Computed values

Mo3S4SeTe (space group Cm, #8), ultrathin sheet, 1 layer / PBE+D3(BJ) / cleavage energy: 0.54 J/m^2
YBi2SbS6 (space group Cm), sheet, 2 layers / PET-OMAD-S+D3(BJ) (machine-learned potential) / cleavage energy: 0.53 J/m^2
InSbSeTe2 (space group R3m), sheet, 1 layer / PBE+D3(BJ) / cleavage energy: 0.45 J/m^2
WSSe (space group Cm), sheet, 2 layers / PET-OMat-S+D3(BJ) (machine-learned potential) / cleavage energy: 0.58 J/m^2